Calculated properties

cubic gallium arsenide (GaAs) (space group F-43m), O interstitial at the Ga core of the perfect 60° dislocation, Burgers vector 1/2⟨110⟩, line along ⟨110⟩, glide plane (111), core structure: glide set, with a 5/7 ring and a single period, one defect per 16.0 Å of line by HSE06 on r²SCAN geometries (remark: the same calculation in r2SCAN missed its lab check in Si) -> segregation energy to the dislocation for charge state 0, sign chosen so that positive means attraction 2.27 eV
rhombohedral BaTiO3, point defect Pd_Ba by r²SCAN -> minimum Pd–O interatomic distance in charge state +2 1.89 Å, magnitude of the Pd displacement from its lattice site for defect charge +2 1.01 Å, minimum Pd–O interatomic distance in charge state +1 1.95 Å, magnitude of the Pd displacement from its lattice site for defect charge +1 1.27 Å, minimum Pd–O interatomic distance in charge state 0 2.04 Å, magnitude of the Pd displacement from its lattice site for defect charge 0 1.42 Å